Calculated properties

We ran PET-OMAD-S (machine-learned potential) on Zn4Pt2InAl intermetallic [P-6m2] (remark: without LO-TO splitting) and found that its top zone-centre optical mode is 295 cm-1.

When TaRhNiCu intermetallic [I-4m2] is calculated with WC, the average DOS within approximately ±0.2 eV of the Fermi level is 0.456 states/eV per atom and the ⟨v_F⟩ is 4.639 10⁵ m/s.